Computed values

## NiSc<sub>2</sub>SnO<sub>6</sub> in R3, no. 146
r2SCAN+U results
remark: without LO-TO splitting
highest zone-center phonon: 651 cm-1

## LaCuF6 in R-3
r2SCAN and HSE06 results
strongest infrared line: 467 cm-1
strongest infrared line's intensity: 960 km/mol
total infrared intensity: 2579 km/mol
highest polar longitudinal frequency: 587 cm-1

## Zn<sub>2</sub>BeO<sub>3</sub> in Imm2, no. 44, at T = 300 K
r²SCAN results
lattice thermal conductivity: 23 W/(m K)
isotopically pure lattice thermal conductivity: 25 W/(m K)
lattice thermal conductivity in 100 nm grains: 13 W/(m K)
lattice thermal diffusivity: 7.6 mm²/s
isochoric heat capacity: 3.00 MJ/(m³ K)
heat capacity weighted anharmonic linewidth percent of frequency: 1.0

## CdInAsS in R3m, no. 160
r2SCAN+rVV10 results
isochoric specific heat at 298 K: 0.281 J/(g K)

## cubic Na<sub>3</sub>Sb
r2SCAN+rVV10 results
mean phonon frequency (Na): 137 cm-1
mean phonon frequency (Sb): 79 cm-1

## C22H12MnO8 in P-1, at 300 K
r2SCAN+rVV10 results
frequency below which heat is carried in 100 nm grains (50%): 53 cm-1
frequency below which heat is carried in 100 nm grains (90%): 254 cm-1

## KSmPdO3 in C2/m
r²SCAN results
rms displacement at 298 K (Pd, a): 0.062 Å
rms displacement at 298 K (Pd, b): 0.056 Å
rms displacement at 298 K (Pd, c): 0.084 Å
rms displacement at 298 K (O, a): 0.083 Å
rms displacement at 298 K (O, b): 0.081 Å
rms displacement at 298 K (O, c): 0.109 Å

## Ba<sub>3</sub>Y(BO<sub>3</sub>)<sub>3</sub> in R-3, no. 148, conduction electrons
r2SCAN+SOC results
highest power factor over relaxation time (300 K): 12 ×10¹⁰ W/(m K² s)
highest power factor over relaxation time (600 K): 20 ×10¹⁰ W/(m K² s)
highest power factor over relaxation time (900 K): 22 ×10¹⁰ W/(m K² s)